| Formula | Symmetry | Functional | Remark | Alloy formation enthalpy from the I4/mmm parent compounds Cs₂MgCl₄ and Cs₂MgBr₄ [meV atom⁻¹] |
|---|---|---|---|---|
| Br1 Cl3 Cs2 Mg1 | Immm | MS2 | doubtful: it includes the strain energy of another functional's geometry | 16.92 |